* Cu4ZnSn (C2/m): PET-MAD-S 1.6 (machine-learned potential) (remark: doubtful: it relaxed to a cell whose proportions differ from the given one's by over 8%) formation energy 0.0 eV atom⁻¹
* HfV3In2C2 (P3m1): BLYP N(E) within ~0.2 eV of E_F 0.698 states/eV per atom